Calculated properties

B2NP [Pmc21]; PET-OMAD-S (machine-learned potential); Θ_D (elastic): 1252 K